Simulation summary

amorphous InGaZnO4 of low density (5.24 g/cm³), Zn atom (bonded to 4 O; 3.50 Å from the defect) at interstitial H (charge -1; as H on metal; nearest metals Zn at 1.8 Å, In at 1.9 Å, In at 2.8 Å, Ga at 2.8 Å and In at 3.1 Å) | DFT (r2SCAN) (remark: such values missed their lab check; a learned potential made the glass; usually not the lowest form at this charge) | ⁶⁷Zn quadrupolar coupling constant C_Q 19.6 MHz | EFG tensor asymmetry 0.23